[r2SCAN] calcium oxide CaO3 (space group Pmm2, no. 25) (remark: doubtful: it includes the strain energy of another functional's geometry): energy of formation = -1.01 eV per atom